At the rev-vdW-DF2//r²SCAN+rVV10 level, the reaction Ru(PhEt)(Et-chd) → Ru(PhEt)* + Et-chd (Ru(PhEt)(Et-chd) = (1-ethyl-1,4-cyclohexadiene)(ethylbenzene)ruthenium) at a full inhibitor layer of butylphosphonic acid (bound by BuPO3H2 + OH* → PC4H10O3* + H2O; 3.4 per nm²), less one molecule per cell, on amorphous SiO2 with 4.1 OH per nm² (1.45 nm² cell) (remark: not checked against measurements; one patch of a glass that a learned potential made; the separated products may be too high; the slab has a lower form) shows a reaction energy (from the separated reactants to the separated products) of 2.43 eV. At the LAK on r²SCAN geometries level, an O atom (bonded to 4 In at 2.14 to 2.27 Å) in amorphous In2O3 (defect-free, quenched sample 2) (remark: such values missed their lab check; a learned potential made the glass) shows a quadrupole coupling C_Q of ¹⁷O of -2.11 MHz. According to LC-ωPBE-D3(BJ)/SMD//B3LYP-D4, the Si–N scission reaction between F⁻ and a water-solvated silicon nitride cluster (Si(NH$_{2}$)(OH)$_{2}$-NHSiH$_{3}$) (3 further explicit waters, etchant at 1 mol/L, associative path) (remark: this method missed its lab check) has a Gibbs energy of the reactant complex relative to the separated reactants (25 °C) of 25.8 kJ/mol, a Gibbs energy of the first transition state relative to the separated reactants (Si-F forms, 25 °C) of 50.4 kJ/mol, a Gibbs energy of the first intermediate relative to the separated reactants (adduct, 25 °C) of 43.9 kJ/mol, a Gibbs energy of the second transition state relative to the separated reactants (H transfer, 25 °C) of 72.6 kJ/mol, a Gibbs energy of the second intermediate relative to the separated reactants (adduct, 25 °C) of 63.4 kJ/mol and a Gibbs energy of the third transition state relative to the separated reactants (H transfer, 25 °C) of 68.5 kJ/mol. At the DFT (r2SCAN) level, an O atom (bonded to 2 In and 1 Ga; to 2 In and 2 Ga without the defect; 3.35 Å from the defect) at an O vacancy (charge 0; the missing O was bonded to 2 In and 1 Zn; nearest metals In at 2.0 Å, Zn at 2.1 Å, In at 2.6 Å, In at 2.7 Å and Ga at 3.4 Å) in amorphous indium gallium zinc oxide with an atomic ratio of In:Ga:Zn = 3:1:1 (remark: not checked against measurements; a learned potential made the glass; it may ionize in a larger cell; with the core hole its sign may differ) shows an initial-state O 1s binding-energy shift (relative to its element's mean in the defect-free film) of -0.09 eV and an initial-state O 1s binding-energy shift (relative to the same atom without the defect) of -0.04 eV. According to harmonic transition-state theory on r²SCAN+rVV10//rev-vdW-DF2, decomposition of adsorbed HCOOH to adsorbed HCO and adsorbed OH on the Co(0001) surface (remark: the same calculation in rev-vdW-DF2 missed its lab check on barriers; the barrier may be far too high, as the path may not begin at the reactant's lowest pose) has a log10 of the forward rate constant in s⁻¹ (200 °C) of 4.6, a log10 of the forward rate constant in s⁻¹ (300 °C) of 5.9, a log10 of the forward rate constant in s⁻¹ (400 °C) of 6.8, a log10 of the backward rate constant in s⁻¹ (300 °C, per site at unit coverages) of 0.9 and a log10 of the reaction probability per collision from the gas (300 °C) of -3.8. According to optB88-vdW//rev-vdW-DF2, the surface reaction (CH3)2NNH2_ads → N(CH3)2_ads + NH2_ads on Ir(111) with a F precoverage of 9.7 × 10¹⁴ atoms/cm² (supercell area of 1.03 nm²) (remark: not checked against measurements) has a reaction energy (each species adsorbed separately) of -0.35 eV. At the transition-state theory on rev-vdW-DF2//r²SCAN+rVV10 level, the reaction MoO2Cl2 → MoO2Cl* + Cl* at a full inhibitor layer of butylphosphonic acid (bound by BuPO3H2 → PC4H10O3* + ½ H2; 5.4 per nm²) on clean copper (111) surface (1.48 nm² cell, gas at 10 Pa) (remark: not checked against measurements; from a constrained structure, not a true saddle; includes a rearrangement of the surface; the inhibitors move aside, over an unknown barrier; the product can fall back, so it assumes a further step that takes 1 s; the top may be a constrained point on the way into the layer; with estimated vibrations) shows a log10 of the net rate per site in s⁻¹, ignoring competing reactions (250 °C) of -22.2, a log10 of the net rate per site in s⁻¹, ignoring competing reactions (400 °C) of -20.1 and a log10 of the net rate per site in s⁻¹, ignoring competing reactions (550 °C) of -18.8. At the PBE0-D3(BJ)//ωB97X-D3(BJ) level, H atom elimination from CH$_{2}$Br upon gas-phase electron capture to leave the CHBr⁻ anion (remark: not checked against measurements) shows a thermochemical threshold energy at 0 K of 2.93 eV.